First-principles data

Task: estimate the r2SCAN result for Ga2TiO2 [P2/m] (remark: the magnetic order is undecided).
Answer: total magnetic moment per atom 0.0 Bohr magnetons per atom

Task: estimate the r2SCAN result for SrPtZn4 [P-6m2].
Answer: shear modulus 28 GPa and Young's modulus E 75 GPa

Q: What does r2SCAN+U give for Co3Fe7SbO16 [P63mc]?
A: The shear modulus is 74 GPa and the Young's modulus E is 194 GPa.

Q: What does r2SCAN give for ZrSiO4 [I41/amd]?
A: The D_calc is 4.63 g/cm^3, the energy above the convex hull of competing phases is -41 meV per atom and the E_coh per atom is 7.02 eV per atom.
As measured, it has a density of 4.7 g/cm³ (zircon, mineral).

Q: What does PBEsol give for MgVN2 [R-3m]?
A: The bulk modulus B is 224 GPa.

Q: What does r2SCAN give for Ti2Se3 [R-3]?
A: The total magnetic moment per atom is 0.0 Bohr magnetons per atom.

Q: What does PBEsol give for Nd3Lu3CrSbTe [P-6]?
A: The D_calc is 8.67 g/cm^3, the energy above the convex hull of competing phases is 87 meV per atom and the density of states at the Fermi energy is 0.79 per eV per atom.

Task: estimate the PET-MAD, harmonic, on a structure that the potential relaxed and DFT didn't result for Ta4N [C2/m].
Answer: wavenumber of the lowest-lying q = 0 optical phonon computed with an ML potential (negative for an unstable mode) 101 1/cm, highest Γ-point phonon frequency without LO-TO splitting (machine-learning potential) 671 1/cm, lowest cell-doubling zone-boundary phonon frequency (MLIP, imaginary modes shown as negative) 61 1/cm, largest imaginary phonon frequency from a machine-learning potential (given as negative, 0 if none) 0 1/cm, MLIP maximum phonon frequency 683 1/cm and average phonon frequency from a machine-learning interatomic potential 217 1/cm

Q: What does r2SCAN give for La2V2Ge3 [Cmcm]?
A: The heat of formation is -0.6 eV per atom.

Q: What does r2SCAN+rVV10 give for Ru2Ag3As5 [Pm]?
A: The heat of formation is -0.2 eV per atom.

Task: estimate the r2SCAN result for the Mg2Rh5ZnB2 (100) surface [P4/mbm].
Answer: vacuum work function 4.0 eV

Task: estimate the r2SCAN result for Mg2ScTi3S8 [R-3m].
Answer: shear modulus 29 GPa and Young's modulus E 78 GPa

Q: What does r2SCAN give for Ba2Ag(PO4)2 [P21/c]?
A: The maximum magnetic moment on an individual atom is 0.37 μB, the volume magnetization μ0M is 0.00 T and the min(E_non-FM) − EFM is -55 meV per magnetic atom.

Task: estimate the r2SCAN result for SrYPd2Bi3 [Pmm2].
Answer: heat of formation -0.8 eV per atom

Q: What does r2SCAN+DMFT at 600 K with a fixed double counting give for CrFeB2 [Pmc21] (double counting: fixed, bands: r2scan, kelvin: 600)?
A: The magnetic-ion share of the DMFT DOS at the gap edge where that share is smaller (0 if gapless or if a wide band sets the gap) is 0.00 %.

Task: estimate the LDA result for Ti2W5Fe6 [R-3m].
Answer: heat of formation -0.1 eV per atom

Task: estimate the AFQMC on cohesion (against r2SCAN) result for rutile GeO2 [P42/mnm].
Answer: cohesive energy correction ΔE_coh from AFQMC 0.07 eV per atom

Q: What does r2SCAN+U give for MnFeRuO6 [Pmn21]?
A: The V/N is 10 A^3/atom.

Q: What does r2SCAN+rVV10 give for Mo3Te5 [C2/m]?
A: The heat of formation is -0.3 eV per atom.

Q: What does DD-r2SCANH with spin-orbit coupling give for SrZr(BO3)2 [P63/m]?
A: The lowest direct band-to-band transition energy minus band gap in DD-r2SCANH is 0.00 eV.

Q: What does r2SCAN give for YbBeCl4 [Pnna]?
A: The r2SCAN electronic dielectric constant is 3.20.

Q: What does r2SCAN+rVV10 give for Ni2Pd [P-3m1]?
A: The maximum magnetic moment on an individual atom is 0.91 μB, the volume magnetization μ0M is 0.61 T, the absolute value of the spin polarization at EF is 77 % and the min(E_non-FM) − EFM is 18.4 meV per magnetic atom.

Task: estimate the a learned potential, on a structure that the potential relaxed and DFT didn't result for BiAlTe3 [Pnma].
Answer: volume after relaxation with a machine-learning interatomic potential instead of DFT 32.95 A^3/atom, MLIP formation energy (MLIP-relaxed structure, no DFT relaxation) -0.319 eV per atom and MLIP energy above competing phases (MLIP-relaxed structure, no DFT relaxation) 62 meV per atom

Q: What does r2SCAN give for Ba8Ta7O24 [P3m1]?
A: The bulk modulus B is 130 GPa.

Task: estimate the r2SCAN result for the Mn3Ir4Ga (11-20) surface [P-6m2].
Answer: surface formation energy 2.1 J m-2

Q: What does r2SCAN give for Ti2RuO6 [P42/mnm]?
A: The total magnetic moment per atom is 0.0 Bohr magnetons per atom.

Task: estimate the r2SCAN result for MnFe5B3 [I4/mcm].
Answer: calculated bandgap 0.0 eV

Q: What does r2SCAN give for Ta7C [C2/m]?
A: The heat of formation is -0.2 eV per atom.

Task: estimate the r2SCAN result for NaTmGe [Pnma].
Answer: D_calc 5.74 g/cm^3 and energy above the convex hull of competing phases 113 meV per atom

Task: estimate the r2SCAN result for Mn7OsIr2Ga2 [P-4m2].
Answer: heat of formation -0.4 eV per atom

Q: What does r2SCAN+DMFT at 600 K with a fixed double counting give for LaMn2SiC [Cmcm] (double counting: fixed, bands: r2scan, kelvin: 600)?
A: The magnetic-ion share of the DMFT DOS at the gap edge where that share is smaller (0 if gapless or if a wide band sets the gap) is 0.00 %.

Task: estimate the r2SCAN+rVV10 result for Ba3Bi2 [Pnma].
Answer: shear modulus 13 GPa and Young's modulus E 34 GPa